Computed values

Crystal & System & Functional & Remark & Result \\
\hline
thermal ALD of RhAl on Al/Rh-terminated RhAl(110) from RhCl3, then Al(C2H5)3 & doses: 10 Pa for 2 s then 100 Pa for 10 s, with 5 s purges & a mean-field microkinetic model on r2SCAN+rVV10//rev-vdW-DF2 (worse than guessing on published processes) & this model missed its lab check; the window may not be saturated; growth from the precursor alone may be false; saturation is unsure, as dense layers rebuild the surface & minimum temperature of the ALD window, scanned from 50 to 400 °C 125 °C \\
Mo thermal ALD on Mo(111) (precursor: Mo(allyl)Cp(CO)2, reactant: O$_{3}$) & doses: 10 Pa for 2 s then 100 Pa for 10 s, with 5 s purges & a mean-field microkinetic model on r2SCAN+rVV10//rev-vdW-DF2 (worse than guessing on published processes) & this model missed its lab check; the growth of metal is probably false, as such processes give oxides; the precursor already loosens a ligand as it lands; the model has no sink for the precursor's carbon, so any that stays limits growth; saturation is unsure, as dense layers rebuild the surface & minimum temperature of the ALD window, scanned from 50 to 400 °C 350 °C \\
thermal Ni ALD on Ni(111) with Cp2Ni dosed before NH$_{3}$ & doses: 10 Pa for 2 s then 100 Pa for 10 s, with 5 s purges & a mean-field microkinetic model on r2SCAN+rVV10//rev-vdW-DF2 (worse than guessing on published processes) & this model missed its lab check; the model has no sink for the precursor's carbon, so any that stays limits growth; saturation is unsure, as dense layers rebuild the surface & minimum temperature of the ALD window, scanned from 50 to 400 °C 400 °C \\
thermal ALD of Co on Co(0001) using Co(CO)$_{3}$(NO) and H$_{2}$O$_{2}$ & doses: 10 Pa for 2 s then 100 Pa for 10 s, with 5 s purges & a mean-field microkinetic model on r2SCAN+rVV10//rev-vdW-DF2 (worse than guessing on published processes) & this model missed its lab check; the model has no sink for the precursor's carbon, so any that stays limits growth & minimum temperature of the ALD window, scanned from 50 to 400 °C 200 °C \\
thermal ALD of Rh on Rh(111) from Rh(MeCp)(chd), then O2, then H2 & doses: 10 Pa for 2 s then 100 Pa for 10 s then 100 Pa for 10 s, with 5 s purges, chd: 1,3-cyclohexadiene & a mean-field microkinetic model on rev-vdW-DF2 (worse than guessing on published processes) & this model missed its lab check; the model has no sink for the precursor's carbon, so any that stays limits growth; the precursor may go on decomposing, so the real window may end far lower; the film may be impure & minimum temperature of the ALD window, scanned from 50 to 400 °C 100 °C \\
thermal ALD of MoSi$_{2}$ by sequential MoCl$_{5}$ and then SiH$_{2}$I$_{2}$ exposures on Mo/Si-terminated tetragonal-phase MoSi$_{2}$(110) & doses: 10 Pa for 2 s then 100 Pa for 10 s, with 5 s purges & a mean-field microkinetic model on rev-vdW-DF2 (worse than guessing on published processes) & this model missed its lab check; some by-products' volatility is assumed; the precursor may go on decomposing, so the real window may end far lower; the film may be impure; by-products leave only because the model's crowding weakens their binding; a dose's limit may be the assumed depth at some temperatures & minimum temperature of the ALD window, scanned from 50 to 400 °C 350 °C; upper temperature limit of the ALD window (scanned from 50 to 400 °C) 400 °C \\
thermal ALD of TiSi2 on Si/Ti-terminated C54-TiSi2(131) (axes a < b < c) from TiBr4, then SiH4, then H2 & doses: 10 Pa for 2 s then 100 Pa for 10 s then 100 Pa for 10 s, with 5 s purges & a mean-field microkinetic model on RPBE//rev-vdW-DF2 (worse than guessing on published processes) & this model missed its lab check; some by-products' volatility is assumed; saturation is unsure, as dense layers rebuild the surface & minimum temperature of the ALD window, scanned from 50 to 400 °C 300 °C \\
thermal Ru ALD on the Ru(10$\bar{1}$1) surface with Ru(PhEt)(1,3-CHD) precursor followed by O$_{3}$ co-reactant & doses: 10 Pa for 2 s then 100 Pa for 10 s, with 5 s purges, PhEt: ethylbenzene, chd: 1,3-cyclohexadiene & a mean-field microkinetic model on r2SCAN+rVV10//rev-vdW-DF2 (worse than guessing on published processes) & this model missed its lab check; the model has no sink for the precursor's carbon, so any that stays limits growth; saturation is unsure, as dense layers rebuild the surface; near this end, the lack of growth may be false, as a ligand can't leave in the model & minimum temperature of the ALD window, scanned from 50 to 400 °C 225 °C \\